DFT results

Formula & Symmetry & System & Theory & Remark & Result \\
\hline
ordered Mo₁.₅W₁.₅Si & R32, No. 155 & biaxially strained by +1% in the (0001) plane & SevenNet-l3i5 (machine-learned potential) & - & strain energy Es 2.471 meV/atom; average in-plane stress (tensile positive) 2.585 GPa \\
ordered GaSe₀.₆₂₅S₀.₃₇₅ & P3m1, No. 156 & biaxially strained by +1% in the (0001) plane & rev-vdW-DF2 & - & strain energy Es 1.428 meV/atom; average in-plane stress (tensile positive) 1.103 GPa \\
Al₃Ni & Pmmm, No. 47 & biaxially strained by +1.6% in the (001) plane & PET-OMAD-S (machine-learned potential) & - & strain energy Es 3.668 meV/atom; average in-plane stress (tensile positive) 2.624 GPa \\
GaIn₄P₃As₂ & Imm2, No. 44 & biaxially strained by +1% in the (001) plane & PET-OMat-S (machine-learned potential) & - & strain energy Es 1.324 meV/atom; average in-plane stress (tensile positive) 0.766 GPa \\
NiAg2CuO4 & P2/m & -1% biaxial strain in the (001) plane & DFT (PBEsol) & doubtful & strain energy Es 1.959 meV/atom; average in-plane stress (tensile positive) -2.442 GPa \\
HfFe6Ge6 & P6/mmm & -0.8% biaxial strain in the (10-10) plane & PET-OMat-S (machine-learned potential) & - & strain energy Es 1.323 meV/atom; average in-plane stress (tensile positive) -1.908 GPa \\
Pt₂SnS₄Se₂ & P3m1, No. 156 & under biaxial strain of +1.5% in the (0001) plane, other dimensions fixed & rev-vdW-DF2 & - & strain energy Es 5.722 meV/atom; average in-plane stress (tensile positive) 2.969 GPa \\
Ga2TeSe & P63mc & +1.6% biaxial strain in the (0001) plane & r²SCAN+D3(BJ) & - & strain energy Es 4.277 meV/atom; average in-plane stress (tensile positive) 1.592 GPa \\
Sn₃Gd & P4/mmm, No. 123 & -1.5% axial strain in the [110] direction & CHGNet 0.3.0 (machine-learned potential) & - & strain energy Es -0.124 meV/atom; stress along the uniaxial loading direction (positive for tension) 0.017 GPa \\
YScCu2O4 & P-3m1 & -3.6% biaxial strain in the (0001) plane & DFT (PBEsol) & - & strain energy Es 24.91 meV/atom; average in-plane stress (tensile positive) -8.116 GPa \\
8H-ZnS & P63mc & +2.4% biaxial strain in the (11-20) plane & MACE-MPA-0 (machine-learned potential) & - & strain energy Es 8.996 meV/atom; average in-plane stress (tensile positive) 2.954 GPa \\
AlCuSiTe₄ & I4̄, No. 82 & biaxially strained by -3% in the (001) plane & r2SCAN meta-GGA & - & strain energy Es 7.536 meV/atom; average in-plane stress (tensile positive) -1.391 GPa \\